Computed values

| compound | system | method | remark | O 1s XPS shift due to initial-state effects, measured from the substrate's own peak [eV] |
|---|---|---|---|---|
| clean hexagonal La2O3(0001) | O atom (in C5H7O2; bonded to C, and to 3 La of the surface) of reacted acetylacetone (enol) (split into C5H7O2 (on La) and H (on O)), adsorbed at a surface density of 0.83 × 10¹⁴ per cm² | r2SCAN ΔSCF on r2SCAN+rVV10 geometries | its lab check passed, but had no case like this; the substrate's O line converged slowly; other products may be lower | 2.03 |